At the DFT-r2SCAN level, an O atom (bonded to 1 In and 2 Ga; 3.36 Å from the defect) at an O vacancy (charge 0; the missing O was bonded to 3 In and 1 Ga; nearest metals In at 1.3 Å, Ga at 2.0 Å, In at 2.4 Å, In at 2.5 Å and Zn at 3.1 Å) in amorphous In-Ga-Zn-O (In:Ga:Zn = 1:2:1) (remark: not checked against measurements; a learned potential made the glass; with the core hole its sign may differ) shows an O 1s XPS binding energy shift (initial-state approximation) referenced to the mean of all O sites in the defect-free film of 0.28 eV and an initial-state oxygen 1s core-electron binding energy minus that of the same atom without the defect of -0.10 eV.
According to DFT-r2SCAN, an O atom (bonded to 1 In and 1 Ga; to 2 In and 1 Ga without the defect; 3.20 Å from the defect) at an O vacancy (charge 0; the missing O was bonded to 1 In and 2 Ga; nearest metals Ga at 1.5 Å, In at 1.7 Å, Ga at 2.9 Å, In at 3.0 Å and Zn at 3.2 Å) in amorphous In-Ga-Zn-O (In:Ga:Zn = 4:2:3) (remark: not checked against measurements; a learned potential made the glass; with the core hole its sign may differ) has an O 1s XPS binding energy shift (initial-state approximation) referenced to the mean of all O sites in the defect-free film of -0.38 eV and an initial-state oxygen 1s core-electron binding energy minus that of the same atom without the defect of -0.26 eV.
According to DFT-r2SCAN, an O atom (bonded to 3 In; 3.16 Å from the defect) at an O vacancy (charge +2; the missing O was bonded to 4 In; nearest metals In at 2.3 Å, In at 2.3 Å, In at 2.5 Å, In at 3.0 Å and In at 3.2 Å) in amorphous In-Ga-O with In:Ga = 3:1 (remark: not checked against measurements; a learned potential made the glass; includes a lasting rearrangement of the glass; without the cell's charged background, about 0.2 eV higher per unit of positive charge; with the core hole its sign may differ) has an O 1s XPS binding energy shift (initial-state approximation) referenced to the mean of all O sites in the defect-free film of -0.36 eV and an initial-state oxygen 1s core-electron binding energy minus that of the same atom without the defect of -0.14 eV.
According to DFT-r2SCAN, an O atom (bonded to 2 Ga and 1 Zn; to 1 Ga and 2 Zn without the defect; 1.85 Å from the defect) at an O vacancy (charge 0; the missing O was bonded to 2 Ga and 1 Zn; nearest metals Ga at 1.4 Å, Zn at 1.8 Å, Ga at 2.1 Å, Ga at 3.3 Å and Zn at 3.3 Å) in amorphous Ga-Zn oxide (Ga:Zn = 1:1) (remark: not checked against measurements; a learned potential made the glass; with the core hole its sign may differ) has an O 1s XPS binding energy shift (initial-state approximation) referenced to the mean of all O sites in the defect-free film of -0.26 eV and an initial-state oxygen 1s core-electron binding energy minus that of the same atom without the defect of 0.52 eV.
According to DFT-r2SCAN, an O atom (bonded to 4 Zn; 3.21 Å from the defect) at an O vacancy (charge +2; the missing O was bonded to 2 Ga and 1 Zn; nearest metals Ga at 1.6 Å, Zn at 1.9 Å, Zn at 2.5 Å, Ga at 2.8 Å and Zn at 3.1 Å) in InGaZnO<sub>4</sub> in the amorphous state (remark: not checked against measurements; a learned potential made the glass; includes a lasting rearrangement of the glass; without the cell's charged background, about 0.2 eV higher per unit of positive charge; with the core hole its sign may differ) has an O 1s XPS binding energy shift (initial-state approximation) referenced to the mean of all O sites in the defect-free film of 0.30 eV and an initial-state oxygen 1s core-electron binding energy minus that of the same atom without the defect of 0.16 eV.
At the DFT-r2SCAN level, an O atom (bonded to 3 In and 1 Ga; 3.15 Å from the defect) at interstitial H (charge +1; as a hydroxyl; nearest metals Ga at 2.4 Å, In at 2.4 Å, Ga at 2.6 Å, Ga at 2.6 Å and In at 2.8 Å) in amorphous In-Ga-O with In:Ga = 2:1 (remark: not checked against measurements; a learned potential made the glass; includes a lasting rearrangement of the glass; without the cell's charged background, about 0.2 eV higher per unit of positive charge; with the core hole its sign may differ) shows an O 1s XPS binding energy shift (initial-state approximation) referenced to the mean of all O sites in the defect-free film of 0.26 eV and an initial-state oxygen 1s core-electron binding energy minus that of the same atom without the defect of -0.13 eV.
At the DFT-r2SCAN level, an O atom (bonded to 4 In; 2.90 Å from the defect) at interstitial H (charge +1; as a hydroxyl; nearest metals In at 2.5 Å, Ga at 2.6 Å, In at 2.7 Å, In at 2.7 Å and In at 2.8 Å) in amorphous In-Ga-Zn-O (In:Ga:Zn = 3:1:1) (remark: not checked against measurements; a learned potential made the glass; without the cell's charged background, about 0.2 eV higher per unit of positive charge; with the core hole its sign may differ) shows an O 1s XPS binding energy shift (initial-state approximation) referenced to the mean of all O sites in the defect-free film of -0.41 eV and an initial-state oxygen 1s core-electron binding energy minus that of the same atom without the defect of 0.08 eV.
At the DFT-r2SCAN level, an O atom (bonded to 4 Zn; 3.02 Å from the defect) at an O vacancy holding one H (charge -1; as H on metal; the missing O was bonded to 4 Zn; nearest metals Zn at 1.3 Å, Zn at 1.7 Å, Zn at 1.7 Å, Zn at 2.8 Å and In at 3.3 Å) in amorphous In-Zn-O with In:Zn = 1:3 (remark: not checked against measurements; a learned potential made the glass; it may ionize in a larger cell; metals trap two of the electrons, and in HSE06 such forms are almost never as stable as charge +1; includes a lasting rearrangement of the glass; without the cell's charged background, about 0.2 eV higher per unit of positive charge; with the core hole its sign may differ) shows an O 1s XPS binding energy shift (initial-state approximation) referenced to the mean of all O sites in the defect-free film of -0.16 eV and an initial-state oxygen 1s core-electron binding energy minus that of the same atom without the defect of -0.35 eV.
At the DFT-r2SCAN level, an O atom (neighbours Ga at 1.86 Å (which has 5 O), Zn at 1.87 Å (4 O), In at 2.05 Å (5 O); 2.51 Å from the defect) at an O vacancy (charge +2; the missing O was bonded to 2 In and 2 Zn; nearest metals Zn at 2.2 Å, Zn at 2.4 Å, In at 2.5 Å, In at 2.7 Å and Ga at 2.9 Å) in amorphous In-Ga-Zn oxide (In:Ga:Zn = 2:1:1) (remark: not checked against measurements; a learned potential made the glass; includes a lasting rearrangement of the glass; without the cell's charged background, about 0.2 eV higher per unit of positive charge; with the core hole its sign may differ) shows an O 1s XPS binding energy shift (initial-state approximation) referenced to the mean of all O sites in the defect-free film of 0.08 eV and an initial-state oxygen 1s core-electron binding energy minus that of the same atom without the defect of 0.62 eV.
At the DFT-r2SCAN level, an O atom (bonded to 1 In, 1 Ga and 1 Zn; 3.07 Å from the defect) at interstitial H (charge -1; as H on metal; nearest metals Zn at 1.6 Å, Ga at 2.6 Å, Ga at 2.7 Å, Ga at 3.1 Å and Ga at 3.1 Å) in amorphous In-Ga-Zn-O (In:Ga:Zn = 2:3:1) (remark: not checked against measurements; a learned potential made the glass; usually not the lowest form at this charge; without the cell's charged background, about 0.2 eV higher per unit of positive charge; with the core hole its sign may differ) shows an O 1s XPS binding energy shift (initial-state approximation) referenced to the mean of all O sites in the defect-free film of -1.09 eV and an initial-state oxygen 1s core-electron binding energy minus that of the same atom without the defect of -0.06 eV.
At the DFT-r2SCAN level, an O atom (neighbours Zn at 1.92 Å (which has 4 O), In at 2.16 Å (6 O), In at 2.17 Å (6 O), In at 2.24 Å (5 O)) in amorphous In-Ga-Zn-O (In:Ga:Zn = 4:1:1) (defect-free quenched configuration #4) (remark: not checked against measurements; a learned potential made the glass) shows an O 1s XPS binding energy shift (initial-state approximation) referenced to the mean of all O sites in the defect-free film of 0.03 eV.
According to DFT-r2SCAN, an O atom (bonded to 1 Ga and 3 Zn; 3.97 Å from the defect) at interstitial H (charge -1; as a hydroxyl; nearest metals Ga at 2.4 Å, Zn at 2.5 Å, Zn at 2.6 Å, Zn at 2.7 Å and Ga at 2.9 Å) in amorphous In-Ga-Zn-O (In:Ga:Zn = 1:3:6) (remark: not checked against measurements; a learned potential made the glass; metals trap two of the electrons, and in HSE06 such forms are almost never as stable as charge +1; includes a lasting rearrangement of the glass; without the cell's charged background, about 0.2 eV higher per unit of positive charge; with the core hole its sign may differ) has an O 1s XPS binding energy shift (initial-state approximation) referenced to the mean of all O sites in the defect-free film of 0.29 eV and an initial-state oxygen 1s core-electron binding energy minus that of the same atom without the defect of 0.00 eV.